Calculated properties

Q: What does DFT-PBEsol give for Ge2BiSbTe5 [P1] (P1 order with 44% unlike pairs)?
A: The density is 6.682 g/cm³, the mean distance to the nearest neighbour is 2.852 Å, the lattice constant a is 7.364 Å, the lattice constant b is 7.403 Å and the lattice constant c is 11.32 Å.

Q: What does DFT-PBEsol give for Sc3GaN4 [P-3m1]?
A: The density is 4.269 g/cm³, the mean distance to the nearest neighbour is 2.097 Å, the lattice constant a is 3.633 Å, the lattice constant c is 17.74 Å and the mean distance from the Sc site to its 4 nearest neighbours is 2.121 Å.

Q: What does DFT-PBEsol give for HfZr2N3 [C2/c]?
A: The density is 9.573 g/cm³, the mean distance to the nearest neighbour is 2.248 Å, the lattice constant a is 5.556 Å, the lattice constant b is 9.621 Å, the lattice constant c is 5.548 Å and the β of the conventional cell is 109.5 °.

Task: estimate the DFT-PBEsol result for GaScO3 [R-3].
Answer: density 5.091 g/cm³, mean distance to the nearest neighbour 1.969 Å, lattice constant a 5.160 Å, lattice constant c 13.80 Å and mean distance from the Sc site to its 6 nearest neighbours 2.113 Å

Q: What does DFT-PBEsol give for zinc-blende InSb [F-43m]?
A: The density is 5.665 g/cm³, the mean distance to the nearest neighbour is 2.824 Å, the lattice constant a is 6.522 Å and the mean distance from the In site to its 4 nearest neighbours is 2.824 Å.
Measurements on it find a density of 5.775 g/cm³ (298 K) and a = 6.48 Å (300 K).

Q: What does DFT-PBE give for Al2PAs [R3m]?
A: The density is 2.995 g/cm³, the mean distance to the nearest neighbour is 2.410 Å, the lattice constant a is 3.972 Å, the lattice constant c is 19.46 Å and the mean distance from the Al site to its 4 nearest neighbours is 2.433 Å.

Task: estimate the DFT (r2SCAN) result for V2MoRu3Si3 [Amm2].
Answer: density 7.909 g/cm³, mean distance to the nearest neighbour 2.439 Å, lattice constant a 3.644 Å, lattice constant b 10.72 Å, lattice constant c 6.294 Å and mean distance from the V site to its 11 nearest neighbours 2.745 Å

Q: What does DFT-PBEsol give for AuCoSe2 [Amm2]?
A: The density is 8.194 g/cm³, the mean distance to the nearest neighbour is 2.384 Å, the lattice constant a is 17.08 Å, the lattice constant b is 3.781 Å, the lattice constant c is 7.791 Å and the mean distance from the Co site to its 5 nearest neighbours is 2.407 Å.

Task: estimate the DFT-PBE result for CrSnF6 [R-3].
Answer: density 3.711 g/cm³, mean distance to the nearest neighbour 1.980 Å, lattice constant a 5.587 Å, lattice constant c 14.14 Å and mean distance from the Cr site to its 6 nearest neighbours 1.959 Å

Q: What does DFT-PBEsol give for cubic CsPbCl3 [Pm-3m]?
A: The density is 4.179 g/cm³, the mean distance to the nearest neighbour is 3.042 Å, the lattice constant a is 5.619 Å and the mean distance from the Cl site to its 2 nearest neighbours is 2.809 Å.
Experiment gives it a density of 4.168 g/cm³ (cubic perovskite, 323 K, X-ray density) and a = 5.599 Å (cubic perovskite, above 47 C).

Q: What does DFT (r2SCAN) give for sphalerite-type CdTe?
A: The density is 5.651 g/cm³, the mean distance to the nearest neighbour is 2.840 Å, the lattice constant a is 6.558 Å and the shortest distance from Cd to another atom is 2.840 Å.
In the lab, CdTe (F-43m) shows a density of 5.87 g/cm³ (cubic, 300 K) and a = 6.481 Å (zincblende, 298 K).

Q: What does DFT-PBE give for AlIn3PAs3 [Amm2]?
A: The density is 4.791 g/cm³, the mean distance to the nearest neighbour is 2.536 Å, the lattice constant a is 4.249 Å, the lattice constant b is 8.504 Å, the lattice constant c is 12.03 Å and the mean distance from the Al site to its 4 nearest neighbours is 2.513 Å.

Q: What does DFT-PBEsol give for SrBaMg4Sb4 [P2/m]?
A: The density is 4.389 g/cm³, the mean distance to the nearest neighbour is 2.973 Å, the lattice constant a is 7.909 Å, the lattice constant b is 4.733 Å, the lattice constant c is 8.179 Å and the β of the conventional cell is 90.10 °.

Q: What does DFT-PBE give for rutile TiO2 [P42/mnm]?
A: The density is 4.140 g/cm³, the mean distance to the nearest neighbour is 1.960 Å, the lattice constant a is 4.647 Å, the lattice constant c is 2.968 Å and the mean distance from the Ti site to its 6 nearest neighbours is 1.975 Å.
When it is measured, the density is 4.23 g/cm³ (rutile, natural mineral) and a = 4.58, c = 2.95 Å (rutile).

Q: What does DFT-PBEsol give for ThGd [Pm-3m] (remark: not the ground state)?
A: The density is 10.66 g/cm³, the mean distance to the nearest neighbour is 3.403 Å, the lattice constant a is 3.929 Å and the mean distance from the Gd site to its 8 nearest neighbours is 3.403 Å.

Task: estimate the DFT (LDA) result for Nb4AlN5 [R-3m].
Answer: density 7.810 g/cm³, mean distance to the nearest neighbour 2.126 Å, lattice constant a 2.993 Å, lattice constant c 38.53 Å and mean distance from the Al site to its 6 nearest neighbours 2.053 Å